DFT results

At the HSE level, ordered CuIn0.5Al0.5S0.5Se1.5 [P1] shows a calculated E_gap of 1.69 eV. According to r²SCAN, BaCu3O4 [Cmmm] (+0.75% uniaxial strain along [001]) (remark: doubtful) has a calculated E_gap of 0.43 eV. According to HSE, Mg2ScVO6 [R3] has a calculated Eg^dir of 3.904 eV. According to PET-MAD-S 1.6 (machine-learned potential), LiAlSe2 [Aem2] has an atomic volume of 23.3 Å3/atom.